At the transition-state theory on r²SCAN+rVV10 (no better than guessing on published processes) level, the initial uptake of bis(ethylcyclopentadienyl)ruthenium after the inhibitor acetic acid (100 Pa; a layer with a one-molecule gap in each cell wherever it stays, which leaves SiOCH with none) on wurtzite CoO(0001) with 5.7 bridging OH per nm² (a model of cobalt's native oxide) versus methylated amorphous SiO2 (a model of SiOCH), with 2.8 Si-CH3 and 1.4 OH per nm² (10 Pa precursor partial pressure) (remark: this method missed its lab check on sticking probabilities; first steps on ideal surfaces, not a film's selectivity; one patch of a glass that a learned potential made; the limits are for a further step that takes 1 s or no time; the slab may have a lower form; this approach missed its lab check on selectivity; uptake on SiOCH may be too high; uptake on oxidised Co may be too low) shows a lower limit of log10(uptake rate on oxidized Co / uptake rate on SiOCH) at 150 °C of -5.1 and an upper end of the estimated range of log10 of the oxidized Co to SiOCH uptake rate ratio at 150 °C of -1.1.